Calculated properties

[PBE] CoFe(010) surface (P21/m), 6.0 Å thick layer: surface energy per unit area = 2.32 J m⁻²
[PBEsol] ordered Zr0.5Ti0.5Si2(110) surface (C2/m), 10.5 Å thick layer: surface energy per unit area = 2.06 J m⁻²
[LDA] Na3Bi(110) surface (Fm-3m), 8.1 Å thick layer (remark: doubtful: it includes the strain energy of another functional's geometry): surface energy per unit area = 0.49 J m⁻²
[LDA] Pb2SnSe3(11-20) surface (P-3m1), 10.7 Å thick layer (remark: doubtful: it includes the strain energy of another functional's geometry): surface energy per unit area = 0.58 J m⁻²
[PBE] MnCo3 (Pmmm), (110) surface, 6.1 Å film: surface energy per unit area = 2.10 J m⁻²
[PBE] CoNiAl2 (P4/mmm), (110) surface, 4.0 Å film (remark: doubtful: it includes the strain energy of another functional's geometry): surface energy per unit area = 1.88 J m⁻²
[RPBE] CoAg(11-20) surface (P-6m2), 6.8 Å thick layer (remark: doubtful: it includes the strain energy of another functional's geometry): surface energy per unit area = 0.75 J m⁻²
[PBEsol] PtNiGeSi(010) surface (P21/m), 7.2 Å thick layer (remark: doubtful: it includes the strain energy of another functional's geometry): surface energy per unit area = 1.65 J m⁻²